Calculated properties

crystal	case	theory	remark	result
amorphous InGaZnO4 cooled from the melt at 3 K/ps	O atom (bonded to 1 Ga and 2 Zn; 2.81 Å from the defect) at an O vacancy holding two H (charge +2; as one H on metal and a hydroxyl; the missing O was bonded to 3 Ga; nearest metals Ga at 1.6 Å, Ga at 2.1 Å, Ga at 2.7 Å, Ga at 2.9 Å and In at 3.4 Å)	r²SCAN	such values missed their lab check; a learned potential made the glass; includes a lasting rearrangement of the glass	C_Q (e²qQ/h) of ¹⁷O 2.98 MHz; EFG asymmetry parameter η 0.18
amorphous In-Ga-Zn oxide (In:Ga:Zn = 1:1:2)	O atom (bonded to 2 Ga and 1 Zn at 1.86 to 1.92 Å), defect-free, quenched sample 4	LAK on r²SCAN geometries	such values missed their lab check; a learned potential made the glass	C_Q (e²qQ/h) of ¹⁷O 3.30 MHz
amorphous oxide with a metal composition of In:Ga:Zn = 1:2:1	O atom (bonded to 2 In and 1 Ga at 1.86 to 2.08 Å), sample 2, generated by quenching, no defect introduced	r²SCAN with semicore states	such values missed their lab check; a learned potential made the glass	C_Q (e²qQ/h) of ¹⁷O 4.62 MHz
amorphous In-Ga-Zn oxide (In:Ga:Zn = 2:1:1)	O atom (bonded to 2 In and 1 Ga at 1.83 to 2.16 Å), defect-free, quenched sample 7	r²SCAN with semicore states	such values missed their lab check; a learned potential made the glass	C_Q (e²qQ/h) of ¹⁷O 5.36 MHz
amorphous In-Ga-Zn oxide (In:Ga:Zn = 1:3:6)	O atom (bonded to 1 In, 1 Ga and 2 Zn at 1.81 to 2.49 Å), defect-free, quenched sample 4	HSE06 on r²SCAN geometries	such values missed their lab check; a learned potential made the glass	C_Q (e²qQ/h) of ¹⁷O -2.14 MHz
a-InZnO (In:Zn = 2:1)	O atom (bonded to 3 In and 1 Zn; 3.23 Å from the defect) at an O vacancy holding two H (charge +2; as one H on metal and a hydroxyl; the missing O was bonded to 4 In; nearest metals In at 2.1 Å, In at 2.2 Å, In at 2.7 Å, In at 3.1 Å and In at 3.5 Å)	HSE06 on r²SCAN geometries	such values missed their lab check; a learned potential made the glass	C_Q (e²qQ/h) of ¹⁷O -0.95 MHz
a-InGaO (In:Ga = 1:1)	O atom (bonded to 3 In and 1 Ga at 1.82 to 2.41 Å), sample 3, generated by quenching, no defect introduced	r²SCAN with semicore states	such values missed their lab check; a learned potential made the glass; the sign means little, as η is near 1	C_Q (e²qQ/h) of ¹⁷O -2.44 MHz
a-GaZnO (Ga:Zn = 1:2)	O atom (neighbours Ga at 1.95 Å (which has 4 O), Ga at 1.95 Å (4 O), Ga at 1.97 Å (3 O), Zn at 2.20 Å (4 O); 2.59 Å from the defect) at an O vacancy (charge 0; the missing O was bonded to 2 Ga and 2 Zn; nearest metals Ga at 1.6 Å, Ga at 1.7 Å, Zn at 2.6 Å, Zn at 2.8 Å and Zn at 3.3 Å)	r²SCAN	such values missed their lab check; a learned potential made the glass; includes a lasting rearrangement of the glass	C_Q (e²qQ/h) of ¹⁷O 2.65 MHz; EFG asymmetry parameter η 0.23
a-InZnO (In:Zn = 1:3)	O atom (bonded to 1 In and 3 Zn at 1.91 to 2.16 Å) (the 2nd highest in coupling of 3 such), sample 4, generated by quenching, no defect introduced	LAK on r²SCAN geometries	such values missed their lab check; a learned potential made the glass	C_Q (e²qQ/h) of ¹⁷O 1.31 MHz
amorphous In-Ga-Zn oxide (In:Ga:Zn = 1:4:1)	O atom (bonded to 2 Ga and 1 Zn; 3.55 Å from the defect) at an O vacancy holding one H (charge -1; as H on metal; the missing O was bonded to 3 Ga; nearest metals Ga at 1.8 Å, Ga at 2.2 Å, Ga at 2.4 Å, Ga at 2.8 Å and Zn at 3.2 Å)	HSE06 on r²SCAN geometries	such values missed their lab check; a learned potential made the glass; it may ionize in a larger cell; metals trap two of the electrons, and in HSE06 such forms are almost never as stable as charge +1	C_Q (e²qQ/h) of ¹⁷O 5.27 MHz
amorphous oxide with a metal composition of In:Ga:Zn = 3:1:2	O atom (bonded to 2 In and 1 Ga; 3.83 Å from the defect) at an O vacancy holding two H (charge 0; as two H on metals; the missing O was bonded to 1 In, 1 Ga and 2 Zn; nearest metals Zn at 1.9 Å, Ga at 1.9 Å, Zn at 2.2 Å, In at 2.8 Å and Ga at 3.4 Å)	LAK on r²SCAN geometries	such values missed their lab check; a learned potential made the glass	C_Q (e²qQ/h) of ¹⁷O 5.23 MHz
a-InGaO (In:Ga = 3:1)	O atom (bonded to 4 In; to 3 In without the defect; 2.89 Å from the defect) at interstitial H (charge +1; as a hydroxyl; nearest metals In at 2.6 Å, In at 2.7 Å, In at 2.8 Å, In at 2.9 Å and In at 3.0 Å)	HSE06 on r²SCAN geometries	such values missed their lab check; a learned potential made the glass; includes a lasting rearrangement of the glass	C_Q (e²qQ/h) of ¹⁷O -3.70 MHz
a-Ga2O3	O atom (bonded to 3 Ga; 2.63 Å from the defect) at an O vacancy holding two H (charge +2; as one H on metal and a hydroxyl; the missing O was bonded to 4 Ga; nearest metals Ga at 1.8 Å, Ga at 2.1 Å, Ga at 2.2 Å, Ga at 2.4 Å and Ga at 3.3 Å)	r²SCAN	such values missed their lab check; a learned potential made the glass	C_Q (e²qQ/h) of ¹⁷O 6.16 MHz; EFG asymmetry parameter η 0.36
a-InZnO (In:Zn = 1:1)	O atom (bonded to 2 In and 1 Zn at 2.01 to 2.24 Å), sample 1, generated by quenching, no defect introduced	HSE06 on r²SCAN geometries	such values missed their lab check; a learned potential made the glass	C_Q (e²qQ/h) of ¹⁷O 1.64 MHz
amorphous oxide with a metal composition of In:Ga:Zn = 5:1:3	O atom (neighbours Zn at 1.89 Å (which has 3 O), In at 2.18 Å (5 O), In at 2.27 Å (5 O), In at 2.27 Å (5 O); 2.61 Å from the defect) at an O vacancy (charge +2; the missing O was bonded to 2 In and 2 Zn; nearest metals Zn at 2.3 Å, In at 2.6 Å, Zn at 2.8 Å, In at 2.8 Å and Ga at 3.1 Å)	r²SCAN	such values missed their lab check; a learned potential made the glass; includes a lasting rearrangement of the glass	C_Q (e²qQ/h) of ¹⁷O -2.12 MHz; EFG asymmetry parameter η 0.78
amorphous In-Ga oxide (In:Ga = 1:2)	O atom (bonded to 3 In and 1 Ga; 3.44 Å from the defect) at interstitial H (charge -1; as H on metal; nearest metals Ga at 1.8 Å, In at 1.9 Å, In at 2.7 Å, Ga at 2.9 Å and Ga at 3.4 Å)	HSE06 on r²SCAN geometries	such values missed their lab check; a learned potential made the glass; usually not the lowest form at this charge	C_Q (e²qQ/h) of ¹⁷O 1.55 MHz
amorphous In-Ga-Zn oxide (In:Ga:Zn = 1:3:2)	O atom (bonded to 2 Ga and 1 Zn at 1.85 to 1.88 Å), defect-free, quenched sample 4	HSE06 on r²SCAN geometries	such values missed their lab check; a learned potential made the glass	C_Q (e²qQ/h) of ¹⁷O 6.16 MHz
amorphous oxide with a metal composition of In:Ga:Zn = 2:1:3	O atom (bonded to 3 In and 1 Ga; 3.50 Å from the defect) at interstitial H (charge -1; as a hydroxyl; nearest metals Zn at 2.4 Å, Ga at 2.5 Å, In at 2.7 Å, In at 2.7 Å and In at 2.7 Å)	LAK on r²SCAN geometries	such values missed their lab check; a learned potential made the glass; metals trap two of the electrons, and in HSE06 such forms are almost never as stable as charge +1; includes a lasting rearrangement of the glass; the sign means little, as η is near 1	C_Q (e²qQ/h) of ¹⁷O 2.68 MHz
a-GaZnO (Ga:Zn = 2:1)	O atom (bonded to 2 Ga and 1 Zn; 3.06 Å from the defect) at an O vacancy (charge 0; the missing O was bonded to 3 Ga; nearest metals Ga at 1.6 Å, Ga at 1.7 Å, Ga at 2.4 Å, Ga at 2.8 Å and Zn at 3.1 Å)	LAK on r²SCAN geometries	such values missed their lab check; a learned potential made the glass; includes a lasting rearrangement of the glass; the sign means little, as η is near 1	C_Q (e²qQ/h) of ¹⁷O -4.02 MHz
amorphous In-Ga-Zn oxide (In:Ga:Zn = 2:3:1)	O atom (bonded to 3 Ga; 2.74 Å from the defect) at an O vacancy holding one H (charge -1; as H on metal; the missing O was bonded to 1 In and 2 Ga; nearest metals Ga at 1.6 Å, Ga at 2.2 Å, In at 2.5 Å, Ga at 2.7 Å and Ga at 3.5 Å)	HSE06 on r²SCAN geometries	such values missed their lab check; a learned potential made the glass; it may ionize in a larger cell; metals trap two of the electrons, and in HSE06 such forms are almost never as stable as charge +1	C_Q (e²qQ/h) of ¹⁷O 5.22 MHz
a-GaZnO (Ga:Zn = 1:5)	O atom (bonded to 1 Ga and 2 Zn; 2.51 Å from the defect) at interstitial H (charge -1; as H on metal; nearest metals Zn at 1.6 Å, Zn at 1.8 Å, Zn at 2.6 Å, Ga at 2.9 Å and Zn at 3.2 Å)	LAK on r²SCAN geometries	such values missed their lab check; a learned potential made the glass; usually not the lowest form at this charge	C_Q (e²qQ/h) of ¹⁷O 4.14 MHz
amorphous In-Ga-Zn oxide (In:Ga:Zn = 2:2:1)	O atom (bonded to 1 In, 1 Ga and 2 Zn at 1.88 to 2.24 Å), defect-free, quenched sample 5	HSE06 on r²SCAN geometries	such values missed their lab check; a learned potential made the glass	C_Q (e²qQ/h) of ¹⁷O 4.21 MHz
amorphous Ga-Zn oxide (Ga:Zn = 1:1)	O atom (bonded to 2 Ga and 1 Zn at 1.87 to 1.92 Å), defect-free, quenched sample 2	r²SCAN	such values missed their lab check; a learned potential made the glass	C_Q (e²qQ/h) of ¹⁷O 4.42 MHz; EFG asymmetry parameter η 0.24
a-InGaO (In:Ga = 1:5)	O atom (bonded to 1 In and 2 Ga at 1.88 to 2.09 Å), sample 1, generated by quenching, no defect introduced	r²SCAN	such values missed their lab check; a learned potential made the glass	C_Q (e²qQ/h) of ¹⁷O 5.99 MHz; EFG asymmetry parameter η 0.09